AM05 predicts that spinel trisilicon tetranitride has a relative energy E_rel (reference: P63/m structure) of 25.57 meV/atom.
vdW-DF2 gives β-Sn3N4 (space group P63/m) (started as P63) (remark: doubtful: it includes the strain energy of another functional's geometry) a relative energy E_rel (reference: P63/m structure) of -0.01 meV/atom.
rev-vdW-DF2 predicts that Sn3As4 (space group Fd-3m) has a relative energy E_rel (reference: P63/m structure) of -26.35 meV/atom.
DFT (PBE) gives gamma-trigermanium tetranitride (space group Fd3̄m) (remark: doubtful) a relative energy E_rel (reference: P63/m structure) of 72.89 meV/atom.
LAK gives Si₃Sb₄ (space group Fd3̄m) (remark: doubtful: it includes the strain energy of another functional's geometry) a relative energy E_rel (reference: P63/m structure) of 20.48 meV/atom.
SCAN gives silicon diphosphate (space group P6₃/m) (initialized in the P63 phase) (remark: doubtful: it includes the strain energy of another functional's geometry) a relative energy E_rel (reference: P63/m structure) of -1.21 meV/atom.